First-principles data

SevenNet-l3i5 (machine-learned potential) predicts that Zn<sub>3</sub>SrBa<sub>2</sub>O<sub>6</sub> (C2) has a polycrystalline transverse sound velocity of 2.412 km/s and a Debye temperature from elastic wave velocities of 313.7 K.
HSEsol predicts that RhCsFrF<sub>5</sub> (Pmmm) has a polycrystalline transverse sound velocity of 1.698 km/s and a Debye temperature from elastic wave velocities of 201.1 K.
PBEsol predicts that Fe<sub>4</sub>V<sub>3</sub>NbSb<sub>4</sub> (P-43m) has a polycrystalline transverse sound velocity of 2.824 km/s and a Debye temperature from elastic wave velocities of 374.5 K.
PBEsol gives ZnRb<sub>2</sub>I<sub>3</sub>Cl (Immm) a polycrystalline transverse sound velocity of 1.120 km/s and a Debye temperature from elastic wave velocities of 113.1 K.
PBEsol gives Ca2PtBi3 (R32) a polycrystalline transverse sound velocity of 1.167 km/s and a Debye temperature from elastic wave velocities of 128.8 K.
PBEsol gives Ga<sub>2</sub>BAlN<sub>3</sub>P (Pm) a polycrystalline transverse sound velocity of 4.811 km/s and a Debye temperature from elastic wave velocities of 706.4 K.
PBEsol gives GaRbBr<sub>3</sub> (C2/m) a polycrystalline transverse sound velocity of 0.864 km/s and a Debye temperature from elastic wave velocities of 87.57 K.
r²SCAN predicts that Mn<sub>4</sub>Ca<sub>2</sub>N<sub>2</sub>AsP (Amm2) (remark: not the ground state; doubtful) has a polycrystalline transverse sound velocity of 3.664 km/s and a Debye temperature from elastic wave velocities of 497.4 K.
PET-MAD-S 1.6 (machine-learned potential) gives In<sub>4</sub>ScLu<sub>3</sub> (I4/mmm) a polycrystalline transverse sound velocity of 1.960 km/s and a Debye temperature from elastic wave velocities of 224.2 K.
SevenNet-l3i5 (machine-learned potential) predicts that ZnCu<sub>2</sub>GeTe<sub>3</sub>Se (P1) has a polycrystalline transverse sound velocity of 1.812 km/s and a Debye temperature from elastic wave velocities of 203.1 K.
optB88-vdW predicts that Hg<sub>2</sub>CdZnS<sub>4</sub> (I-4) has a polycrystalline transverse sound velocity of 1.677 km/s and a Debye temperature from elastic wave velocities of 192.3 K.
PBEsol gives NaLiCu2Br4 (I222) (remark: doubtful: it relaxed to a cell whose proportions differ from the given one's by over 8%) a polycrystalline transverse sound velocity of 0.934 km/s and a Debye temperature from elastic wave velocities of 107.9 K.
HSE06 gives ordered TiSi<sub>0.5</sub>Ge<sub>0.5</sub> (P2/m) a polycrystalline transverse sound velocity of 2.825 km/s and a Debye temperature from elastic wave velocities of 381.9 K.
r2SCAN+rVV10 predicts that PbIn<sub>2</sub>Cl<sub>2</sub>Br<sub>2</sub> (C2/m) has a polycrystalline transverse sound velocity of 0.976 km/s and a Debye temperature from elastic wave velocities of 102.5 K.
PBEsol predicts that SnCaRb<sub>2</sub>O<sub>4</sub> (P2/m) has a polycrystalline transverse sound velocity of 2.992 km/s and a Debye temperature from elastic wave velocities of 394.9 K.
PBEsol predicts that Al<sub>2</sub>Ga<sub>4</sub>BP<sub>7</sub> (R3m) has a polycrystalline transverse sound velocity of 3.876 km/s and a Debye temperature from elastic wave velocities of 480.7 K.
MACE-MPA-0 (machine-learned potential) predicts that GaInCo<sub>4</sub>Y<sub>4</sub> (C2/m) has a polycrystalline transverse sound velocity of 2.407 km/s and a Debye temperature from elastic wave velocities of 298.8 K.
PBEsol predicts that HfCuGaAl (Pmmm) has a polycrystalline transverse sound velocity of 2.904 km/s and a Debye temperature from elastic wave velocities of 385.1 K.
HSE06 predicts that KRbCs<sub>2</sub>H<sub>4</sub> (Cmmm) has a polycrystalline transverse sound velocity of 1.691 km/s and a Debye temperature from elastic wave velocities of 180.3 K.
PET-OMAD-S (machine-learned potential) predicts that ordered In<sub>0.5</sub>Ga<sub>0.5</sub>N (P-4m2) has a polycrystalline transverse sound velocity of 3.256 km/s and a Debye temperature from elastic wave velocities of 456.5 K.
PBEsol gives AlInBeSeS<sub>3</sub> (P1) a polycrystalline transverse sound velocity of 2.754 km/s and a Debye temperature from elastic wave velocities of 329.2 K.
PET-OMat-S (machine-learned potential) predicts that ordered Zr<sub>0.5</sub>Ti<sub>0.5</sub>Zn<sub>5</sub> (C2/m) has a polycrystalline transverse sound velocity of 2.609 km/s and a Debye temperature from elastic wave velocities of 345.7 K.
SevenNet-l3i5 (machine-learned potential) predicts that Zn<sub>2</sub>Sn<sub>2</sub>AsBi<sub>2</sub>Sb (P1) has a polycrystalline transverse sound velocity of 1.266 km/s and a Debye temperature from elastic wave velocities of 133.3 K.
PBEsol predicts that ZrMg<sub>2</sub>O<sub>4</sub> (Pbam) has a polycrystalline transverse sound velocity of 4.277 km/s and a Debye temperature from elastic wave velocities of 629.2 K.